First-principles data

Cs4V2O7 (C2/m); r2SCAN+U; volume 21.8 Å³ per atom